Calculated properties

When zb-ZnO:In with In on 8.33% of cation sites and compensating cation vacancies on 4.17% (σ = 0, single SQS configuration, Zn42In4O48) is calculated with r2SCAN+rVV10, the effective coordination number of In is 4.2, the mean bond length around In is 2.088 angstrom, the effective coordination number of Zn is 4.0, the mean bond length around Zn is 1.964 angstrom, the effective coordination number of O is 3.8 and the mean bond length around O is 1.972 angstrom.